[PBEsol] rhombohedral YZnAsO [R-3m, rhombohedral], neutral vacancy on the arsenic sublattice, 32 atoms per supercell (remark: doubtful: the moment doesn't fit the electron count, so bands are partly filled on this k-mesh): net spin moment of the cell = 0.555 μB, largest spin moment on one atom = 0.046 μB